compound & system & functional & remark & ²H quadrupole coupling constant C_Q [MHz] & EFG asymmetry parameter η \\
\hline
amorphous InGaZnO4 of low density (5.24 g/cm³) & H atom (of a hydroxyl; nearest O at 0.966 and 2.88 Å; its O has Zn at 2.03 Å (which has 4 O), Zn at 2.08 Å (4 O), Zn at 2.10 Å (4 O)) at interstitial H (charge +1; as a hydroxyl; nearest metals Zn at 2.7 Å, Zn at 2.7 Å, Zn at 2.7 Å, Zn at 3.5 Å and In at 3.8 Å) & r²SCAN & such values missed their lab check, which had only other elements; a learned potential made the glass & 0.301 & 0.01 \\